Simulation summary

Within r2SCAN+rVV10, In5Ba2As5 (Pnma) is found to have a net moment of 0.00 μB per atom. Within r²SCAN, Pd2Mg4Ba (P4_2/mnm) is found to have a net moment of 0.00 μB per atom. Ga2MgTe4 (I-4) was studied in HSE, where its net moment equals 0.00 μB per atom. Within r2SCAN+rVV10, NbCu3Te2Se2 (Cmm2) is found to have a net moment of 0.00 μB per atom. KSmO2 (R-3m) was studied in r²SCAN (remark: 4f moments left out), where its net moment equals 0.00 μB per atom. Within r2SCAN+rVV10, Ba3Co10O17 (R-3m) is found to have a net moment of 0.09 μB per atom. Al2Ni6Gd3 (Im-3m) was studied in r²SCAN, where its net moment equals 2.04 μB per atom. beta-ditantalum nitride was studied in GGA-PBEsol, where its net moment equals 0.00 μB per atom. Within r²SCAN, 3R-cuprous aluminate is found to have a net moment of 0.00 μB per atom. AuRh2La2 (P4/mbm) was studied in r²SCAN, where its net moment equals 0.00 μB per atom. Within r²SCAN, FeY2C4 (Ibam) is found to have a net moment of 0.00 μB per atom. Within r²SCAN, Ga2Ni6Sm3 (Im-3m) (remark: 4f moments left out) is found to have a net moment of 0.00 μB per atom.